Computed values

Q: What does binary-encounter-Bethe (BEB) theory on G0W0 levels//ωB97X-D3(BJ) give for gaseous SiF3(NHtBu) (name: (tert-butylamino)trifluorosilane) (remark: not checked against measurements)?
A: The electron-impact ionization rate coefficient (Maxwellian electrons, kT = 2 eV) is 1.9e-16 m³/s, the electron-impact ionization rate coefficient (Maxwellian electrons, kT = 3 eV) is 2e-15 m³/s, the electron-impact ionization rate coefficient (Maxwellian electrons, kT = 5 eV) is 1.6e-14 m³/s and the electron-impact ionization rate coefficient (Maxwellian electrons, kT = 10 eV) is 1e-13 m³/s.